{"compound": "spinel tricobalt tetroxide", "system": "+3% biaxial strain in the (001) plane", "method": "CHGNet 0.3.0 (machine-learned potential)", "elastic strain energy [meV per atom]": 5.479, "average in-plane stress (tensile positive) [GPa]": 2.697}
{"compound": "Fe₇Ni intermetallic", "space_group": "C2/m", "system": "+1.6% uniaxial strain along [100], other dimensions held", "method": "EAM (force field)", "elastic strain energy [meV per atom]": 3.323, "uniaxial stress (tension positive) [GPa]": 5.556}
{"compound": "4H-silver", "space_group": "P6₃/mmc", "system": "-0.75% uniaxial strain along [1-100]", "method": "MACE-MPA-0 (machine-learned potential)", "elastic strain energy [meV per atom]": 0.237, "uniaxial stress (tension positive) [GPa]": -0.559}
{"compound": "TiSi₂O₆", "space_group": "C222", "system": "+1% uniaxial strain along [100]", "method": "DFT-PBEsol", "elastic strain energy [meV per atom]": 0.497, "uniaxial stress (tension positive) [GPa]": 1.061}
{"compound": "BiSbSeTe₂", "space_group": "R3m", "system": "+1.2% uniaxial strain along [0001]", "method": "PET-MAD-S 1.6+D3(BJ) (machine-learned potential)", "elastic strain energy [meV per atom]": 0.297, "uniaxial stress (tension positive) [GPa]": 0.213}
{"compound": "MnP-type nickel monosilicide", "system": "-1% biaxial strain in the (010) plane", "method": "DFT-PBEsol", "elastic strain energy [meV per atom]": 1.445, "average in-plane stress (tensile positive) [GPa]": -1.919}
{"compound": "LiBSe2", "space_group": "P3m1", "system": "+1.5% biaxial strain in the (0001) plane", "method": "MACE-MPA-0 (machine-learned potential)", "elastic strain energy [meV per atom]": 2.173, "average in-plane stress (tensile positive) [GPa]": 1.200}
{"compound": "Pb3CdSeTe3", "space_group": "Pmmm", "system": "-1.2% uniaxial strain along [010]", "method": "GFN1-xTB (tight binding)", "elastic strain energy [meV per atom]": 2.974, "uniaxial stress (tension positive) [GPa]": -2.947}
{"compound": "wurtzite magnesium telluride", "system": "-3.6% biaxial strain in the (0001) plane, other dimensions held", "method": "DFT (LDA)", "elastic strain energy [meV per atom]": 25.70, "average in-plane stress (tensile positive) [GPa]": -3.729}
{"compound": "ordered Sn₀.₂₅Si₀.₇₅O₂", "space_group": "Cmmm", "system": "+1% biaxial strain in the (001) plane", "method": "rigid-ion Morse (force field)", "elastic strain energy [meV per atom]": 2.541, "average in-plane stress (tensile positive) [GPa]": 4.330}
{"compound": "silica (SiO₂)", "space_group": "Pna2₁", "system": "-3% biaxial strain in the (001) plane", "method": "Vashishta (force field)", "elastic strain energy [meV per atom]": 5.111, "average in-plane stress (tensile positive) [GPa]": -1.987}
{"compound": "Mg2ZrTiS6", "space_group": "R3", "system": "-2% uniaxial strain along [11-20]", "method": "DFT-PBE", "elastic strain energy [meV per atom]": 2.267, "uniaxial stress (tension positive) [GPa]": -1.773}
{"compound": "SnGeSb4Te8", "space_group": "Cm", "system": "+1.2% biaxial strain in the (001) plane", "method": "PET-OMat-S+D3(BJ) (machine-learned potential)", "elastic strain energy [meV per atom]": 2.491, "average in-plane stress (tensile positive) [GPa]": 0.978}
{"compound": "Co₃NiSi₄ (cobalt nickel silicide)", "space_group": "R3", "system": "+3% uniaxial strain along [1-100], other dimensions held", "method": "GFN1-xTB (tight binding)", "elastic strain energy [meV per atom]": 7.719, "uniaxial stress (tension positive) [GPa]": 6.468}
{"compound": "w-boron nitride", "space_group": "P6₃mc", "system": "-1.6% uniaxial strain along [11-20]", "method": "GFN1-xTB (tight binding)", "elastic strain energy [meV per atom]": 4.230, "uniaxial stress (tension positive) [GPa]": -14.51}
{"compound": "ScPb₂SbO₆", "space_group": "Fm3̄m", "system": "-1.5% biaxial strain in the (111) plane", "method": "DFT-PBE", "remark": "doubtful: the cells may differ in a second way, such as a distortion that only some of them made, so their differences needn't come from the stated change", "elastic strain energy [meV per atom]": 3.969, "average in-plane stress (tensile positive) [GPa]": -4.071}